Crystal, System, Functional, Smallest Cl-Ti-O angle [degrees], Largest Cl-Ti-O angle [degrees], O-Ti-O angle [degrees]
gaseous TiCl3(OAc)⁻, "doublet, anion of: (acetato)trichlorotitanium", ωB97X-D3(BJ), 90, 151, 61